Calculated properties

Pb5GeSn4 [R3m] by DFT-PBEsol → density of states within about 0.2 eV of the Fermi level 0.216 states/eV per atom
Bi3RuFe2O9 (bismuth ruthenium iron oxide) [No. 12] by DFT (r2SCAN) → density of states within about 0.4 eV of the Fermi level 0.281 states/eV per atom, spin polarisation near the Fermi level -67.64 %, largest spin moment on one atom 4.049 μB